Calculated properties

KCuMnN2 (space group P-4m2) | PBEsol | theoretical density 4.091 g/cm3 | mean nearest-neighbor separation 2.130 angstrom | a-axis lattice constant 3.534 angstrom | c 6.031 angstrom | avg. NN distance at the Mn site (4 neighbors) 1.966 angstrom
AlBP2 (space group Amm2) | rVV10 | theoretical density 2.017 g/cm3 | mean nearest-neighbor separation 2.002 angstrom | a-axis lattice constant 7.340 angstrom | b-axis lattice constant 3.523 angstrom | c 19.05 angstrom | average first-shell bond length around the P site 2.001 angstrom
NiHI (space group P63/mmc) | PBE | theoretical density 5.683 g/cm3 | mean nearest-neighbor separation 1.924 angstrom | a-axis lattice constant 4.422 angstrom | c 6.440 angstrom | avg. NN distance at the Ni site (2 neighbors) 1.610 angstrom
HfZr3C4 (space group Pm-3m), +2.4% biaxial strain in the (110) plane | PBEsol | theoretical density 7.957 g/cm3 | mean nearest-neighbor separation 2.341 angstrom | minimum first-shell distance around C 2.341 angstrom | distance from C to its farthest first-shell neighbor 2.383 angstrom | relative change in the (110) interplanar spacing -1.218 %